1. gas-phase reaction La(dmap)3 + H2O → La(OH)(dmap)2 + Hdmap, dmap: 1-dimethylamino-2-propoxo: transition-state theory on PBE0-D3(BJ) (remark: not checked against measurements; the saddle lies below the separated products; the reactants first form a complex; the barrier from the reactants' complex may be much higher) decadic logarithm of the rate per molecule (s⁻¹) at T = 200 °C with 100 Pa of the co-reactant 4.7, decadic logarithm of the rate per molecule (s⁻¹) at T = 300 °C with 100 Pa of the co-reactant 5.6, decadic logarithm of the rate per molecule (s⁻¹) at T = 400 °C with 100 Pa of the co-reactant 6.2
2. MgO, vacancy–nitrogen complex (v_Mg–N_O), ground-state configuration in each charge state: DD-r²SCAN (remark: the supercell may bias an open shell's anisotropy; not checked against measurements) lowest (most negative or least positive) strain derivative of the formation energy among defect orientations, (001) biaxial tension, charge state -1, Fermi level at the valence band maximum -125 meV/%, max. slope of formation energy vs. (001) biaxial tensile strain across orientational variants of the defect, q = -1, EF = VBM -59 meV/%, rate of change of the formation energy with uniaxial-stress tensile strain along [110], q = -1, Fermi energy at the valence band edge, lowest value over orientations -97 meV/%, formation energy change per unit tensile strain under [110] uniaxial stress, highest value over orientations, q = -1, EF at the valence band maximum -20 meV/%
3. isolated neutral Kr–I atom pair, lowest-lying state found, rV(r)/(Z_1Z_2) in atomic units: scalar-relativistic r²SCAN (remark: not checked against measurements) screening function at an interatomic distance of 3.5 Å -3.54e-06
4. a-SiO2 with a surface OH coverage of 4.1 per nm², reaction O-[C4H12NSi]* + Ru(EtCp)(dmpd) → O-Ru(EtCp)* + [C4H12NSi]dmpd (Ru(EtCp)(dmpd) = (2,4-dimethylpentadienyl)(ethylcyclopentadienyl)ruthenium) at a full inhibitor layer of bis(dimethylamino)dimethylsilane (bound by SiMe2(NMe2)2 + H* → SiC4H12N* + C2H7N; 2.1 per nm²), 1.45 nm² supercell, gas pressure 10 Pa: transition-state theory on ωB97M-V//r²SCAN+rVV10 (remark: not checked against measurements; from a constrained structure, not a true saddle; one patch of a glass that a learned potential made; the final products' energy is unknown; the slab has a lower form; with estimated vibrations) log10(net TOF / s⁻¹) at 150 °C, without competing reactions -37.9, log10(net TOF / s⁻¹) at 250 °C, without competing reactions -31.0, log10(net TOF / s⁻¹) at 350 °C, without competing reactions -26.2
5. surface-hydroxylated m-ZrO2(-111) (4.5 OH_br/nm²), C atom (bonded to H and 2 C) of intact adsorbed hexafluoroacetylacetone (enol), surface coverage 0.75 nm⁻²: r²SCAN on r²SCAN+rVV10 geometries (remark: at best metastable, as a reacted form is lower; a bond of the surface opens) net Bader charge of the carbon atom in the ground state 0.14 e, QTAIM charge of C in the presence of the core hole, including the hole's charge -1.21 e, Bader electron gain ΔN of the adsorbate in response to core ionization (overestimates the transferred charge) 0.18
6. amorphous phase of In-Ga-Zn-O with 2:2:1 cation stoichiometry, Zn atom (bonded to 4 O at 1.93 to 2.05 Å), quenched sample no. 5, free of defects: HSE06 on r²SCAN geometries (remark: such values missed their lab check; a learned potential made the glass) zinc-67 quadrupolar coupling C_Q -11.7 MHz
7. gaseous Ru(allyl)2(CO)2, name: bis(allyl)dicarbonylruthenium: binary-encounter-Bethe (BEB) theory on Hartree-Fock orbitals with an ωB97M-V threshold (remark: not checked against measurements; Hartree-Fock's electronic state may differ from DFT's) total electron ionization cross section at 70 eV 24.3 Å², total electron ionization cross section at 100 eV 24.1 Å², total electron ionization cross section at 200 eV 19.7 Å², total electron ionization cross section at 500 eV 11.8 Å², total electron ionization cross section at 1000 eV 7.24 Å²
8. ferroelectric orthorhombic HfO2, aluminum replacing hafnium (Al_Hf), charge +1, spin 1, about C1 symmetry, nucleus: O with 1 Al at 1.94 Å and 3 Hf at 2.14 to 2.39 Å, 2.68 Å from the atom with the most spin: r²SCAN on HSE06 geometries (remark: a lower, rearranged state exists; the electron may be partly the host's own) local spin population from Voronoi analysis 0.051 electrons
9. N3≡Ga• dangling bond near the SiO2/GaN polar-face interfaces, 0.7 Å into the GaN from interface 1, the Ga face, (0001), of GaN against SiO2, total charge 0, reaction: Ga-H + H2O → Ga-OH + H2: RPBE + transition-state theory with a kT/h prefactor (remark: one path at one site in one model; an end point may not be fully relaxed; more than one step, with one saddle converged; not checked against measurements) log10(k_forward [s⁻¹]), ZPE included, at 125 °C -20.5, log10(k_forward [s⁻¹]), ZPE included, at 400 °C -6.6
10. the reaction Sc(MeCp)3* → Sc(cyclo[C(CH2)CHCHCHCH])(MeCp)2* + H* on Al/Sc-terminated Al3Sc(111): rev-vdW-DF2 transition-state C–H bond length for the bond being broken 1.68 Å, absolute value of the transition-state imaginary frequency, frozen slab 783 1/cm, net atomic Bader charges summed over the adsorbate in the transition state -0.85 e, ΔE_ZPE‡ for the forward reaction -0.20 eV
11. loss of one H atom from adsorbed SiH4 to the Ru(0001) surface, leaving SiH3* and H*, at a silicon precoverage of 11.8 atoms per nm², surface cell area 1.02 nm²: rev-vdW-DF2 (remark: this method missed its lab check on clean surfaces' barriers; an adsorbed state may be short-lived; the layer has a lower arrangement that the search missed) Ea from the adsorbed reactant 0.25 eV
12. InGaZnO4 (amorphous, quench rate = 3 K/ps), In atom (neighbours O at 2.05, 2.13, 2.14, 2.20, 2.24 and 2.64 Å; nearest metal Ga at 2.82 Å; 4.5 Å from the defect) at an O vacancy (charge +1; the missing O was bonded to 1 Ga and 2 Zn; nearest metals Ga at 1.5 Å, Zn at 2.0 Å, Zn at 2.0 Å, Ga at 2.9 Å and Ga at 3.0 Å): r2SCAN meta-GGA (remark: a learned potential made the glass; this form is never the stable one in HSE06) local s spin magnetization inside the PAW sphere 0.002 electrons, p contribution to the atom's net spin in its projector augmented-wave (PAW) sphere 0.001 electrons, local d spin magnetization in the PAW sphere 0.001 electrons
13. gas-phase ion-pair formation e⁻ + GaMe2(NH3) → GaMe2⁻ + NH3⁺ + e⁻: B2GP-PLYP-D3(BJ)//ωB97X-D3(BJ) (remark: not checked against measurements) thermodynamic threshold (T = 0 K) 9.67 eV
14. amorphous phase of In-Ga-Zn-O with 3:1:2 cation stoichiometry, O atom (bonded to 1 In, 1 Ga and 1 Zn; 2.87 Å from the defect) at an O vacancy (charge +2; the missing O was bonded to 1 In and 3 Zn; nearest metals Zn at 2.2 Å, In at 2.3 Å, Zn at 2.5 Å, Zn at 2.5 Å and Zn at 3.4 Å): HSE06 on r²SCAN geometries (remark: such values missed their lab check; a learned potential made the glass) nuclear quadrupole coupling constant C_Q of ¹⁷O 5.85 MHz
15. a-In-Zn-O (cation ratio In:Zn = 1:1), O atom (neighbours Zn at 1.99 Å (which has 3 O), In at 2.08 Å (5 O), In at 2.11 Å (5 O), Zn at 2.42 Å (4 O); 2.39 Å from the defect) at an O vacancy (charge 0; the missing O was bonded to 1 In and 3 Zn; nearest metals Zn at 1.5 Å, Zn at 1.7 Å, Zn at 1.7 Å, Zn at 2.7 Å and In at 3.0 Å), 1 eV broadening, energies calibrated against the measured ZnO peak: r²SCAN with a full core hole (remark: such values missed their lab check; a learned potential made the glass; it may ionize in a larger cell; includes a lasting rearrangement of the glass) oxygen K-edge photoabsorption onset (defined by σ reaching 0.25 Mb) 531.10 eV, O K-edge absorption centroid position in the 528–548 eV window 538.23 eV, location of the 1st of 2 maxima in the O K-edge absorption cross-section 533.4 eV, E_peak (O K-edge XAS, 2nd of 2 peaks) 542.0 eV
16. gas-phase dissociation SiMe(NH2)2 → SiMe(NH2) + NH2: PBE0-D3(BJ)//ωB97X-D3(BJ) (remark: not checked against measurements) BDE(0 K) 2.88 eV